DFT results

According to DFT (PBEsol), a neutral Ba vacancy in Ba2ZrNbO6 (P4/mmm) (30-atom cell) has an average outward relaxation of the first-neighbor shell around the defect of 0.083 Å and a maximum host-atom displacement Δr_max of 0.162 Å. At the SevenNet-l3i5 (machine-learned potential) level, Au substituting for Cd in rock-salt CdS (Fm-3m) (1 in 16) shows an energy of substitution of 1.49 eV. At the DFT (PBE) level, substitutional H on the N site (H_N) (site 1 of 3) in monoclinic Hf3CN2 (#10) (substitution level 1/8) shows a near-Fermi-level density of states (DOS, window half-width ≈ 0.4 eV) of 0.247 states/eV per atom. At the DFT (PBE) level, β-NaFeO2-type zinc germanium nitride (100) (13.5 Å thick film) shows an electron affinity (EA) of 4.26 eV. According to DFT (PBE), substitutional Sn on the In site (Sn_In) (next to 4 As) in tetragonal In2AsSb (#115) (25% Sn doping) has a calculated gap between the highest occupied and lowest unoccupied levels of 0.000 eV. At the DFT (PBEsol) level, a (0001) slab of rhombohedral yttrium oxide (Y2O3) (#167) (10.0 Å thick film) shows a ⟨d_NN⟩ of 2.157 Å, a geometric slab thickness excluding atomic radii of 8.561 Å and a shortest interatomic distance of 2.055 Å. At the revPBE level, tetragonal La2Sb (#139) shows a near-Fermi-level density of states (DOS, window half-width ≈ 0.2 eV) of 1.349 states/eV per atom. According to HSE06 hybrid DFT, trigonal ScInAl2N4 (11-20) (#156) (8.3 Å thick film) has an IP of 5.34 eV. At the DFT (PBEsol) level, Nb2CP MAX phase shows a near-Fermi-level density of states (DOS, window half-width ≈ 0.4 eV) of 0.337 states/eV per atom. At the PBE+rVV10L level, cubic palladium diselenide (PdSe2) (#205) shows a near-Fermi-level density of states (DOS, window half-width ≈ 0.4 eV) of 0.565 states/eV per atom. At the DFT (PBE) level, cubic perovskite barium ruthenate (#221) shows a calculated energy band gap of 0.00 eV. At the DFT (PBE) level, zinc-blende GaSb (F-43m) shows a V/N of 30.0 A^3/atom. According to PBE+D3(BJ), a neutral vacant Na site (Va_Na) (site 1 of 4) in triclinic sodium orthosilicate (Na4SiO4) (#2) (relative to the pure elements, supercell of 36 atoms) (remark: doubtful: it includes the strain energy of another functional's geometry) has a formation energy of 4.03 eV. In experiments on In2O3 (Ia-3), the electron affinity is 4.5 eV. At the r2SCAN meta-GGA level, a (100) slab of monoclinic indium oxide (In2O3) (#12) (5.8 Å thick film) shows an electron affinity (EA) of 5.25 eV. At the PET-OMat-S (machine-learned potential) level, monoclinic Ni4SiGe3 (#11) shows a Debye temperature from elastic constants of 381.0 K. At the DFT (PBEsol) level, orthorhombic AuCu2Al (110) (#47) (6.6 Å thick film) shows a near-Fermi-level density of states (DOS, window half-width ≈ 0.2 eV) of 0.359 states/eV per atom. At the DFT-LDA level, the (110) surface of orthorhombic NiGe (Pnma) (8.7 Å film) shows a work function of 4.58 eV. According to DFT (PBE), trigonal SnSi5C6 (#156) has a unit cell dimension a of 3.181 Å and a cell length c of 15.70 Å. At the DFT (PBEsol) level, monoclinic Pb2Bi2Te5 (#8) shows a shortest interatomic distance of 3.006 Å. At the DFT (PBEsol) level, rhombohedral GaBSb2 (11-20) (#160) (4.0 Å thick film) shows an electron affinity (EA) of 3.94 eV. At the r2SCAN+rVV10 level, the (110) surface of Heusler Ni2MnSn (Fm-3m) (6.3 Å film) shows a calculated energy band gap of 0.00 eV. At the r2SCAN meta-GGA level, LaCu3Pt2 (P6/mmm) shows a mass density of 11.82 g/cc, a ⟨d_NN⟩ of 2.677 Å, a unit cell dimension a of 5.245 Å, a cell length c of 4.244 Å, an average distance between Cu and its 6 nearest neighbours of 2.612 Å and an average distance between Pt and its 6 nearest neighbours of 2.607 Å. According to DFT (PBE), tetragonal germanium dioxide (001) (7.3 Å thick film) has a ⟨d_NN⟩ of 1.843 Å, a geometric slab thickness excluding atomic radii of 6.147 Å and a shortest interatomic distance of 1.798 Å. According to DFT-LDA, wurtzite boron phosphide (11-20) (7.9 Å thick film) has an IP of 5.81 eV.